unsupported (111) nanosheet comprising 2 cationic layers of m-HfO2 (P21/c), with 4 H2O taken up on each face per 49 Å² cell
functional: one-shot HSE06 on r2SCAN+rVV10 orbitals and geometries
remark: this method missed its lab check; sensitive to the arrangement of H; the k-mesh can miss a band edge
ionisation energy (from the bulk band edge, mean of both faces): 7.13 eV

freestanding Hf0.5Zr0.5O2 membrane with (101) faces and 12 cation layers, derived from the polar oIII polymorph (Pca2_1), polar axis c, Hf and Zr in alternate planes, bare
functional: one-shot HSE06 on r2SCAN+rVV10 orbitals and geometries
remark: this method missed its lab check; it may have no barrier to the lower form; only metastable; the k-mesh can miss a band edge
ionisation energy (from the bulk band edge, polarization's positive face): 5.74 eV
ionisation energy (from the bulk band edge, polarization's negative face): 9.09 eV

freestanding ZrO2 membrane with (111) faces and 6 cation layers, derived from the polar oIII polymorph (Pca2_1), polar axis c, bare
functional: r2SCAN+rVV10
remark: not checked against measurements; the k-mesh can miss a band edge
ionisation energy (polarization's positive face): 5.34 eV
ionisation energy (polarization's negative face): 7.17 eV
electron affinity (polarization's positive face): 2.84 eV
electron affinity (polarization's negative face): 4.67 eV
computed band gap (counting any surface states): 2.50 eV